With r²SCAN+rVV10, we obtain for melilite-type Ba2MgGe2O7 an energy of the next band above the CBM at the same k-point, relative to the CBM of 1.97 eV, a minimum VB1–VB2 splitting over states near the VBM of 0.00 eV, a mh* along the lightest direction of 6.62 mₑ, an effective hole mass mh* along the direction of largest mass of 14.65 mₑ, a magnitude of the exchange splitting of the valence band edge of 0.00 eV and a VB1–VB2 splitting at the VBM of 0.00 eV.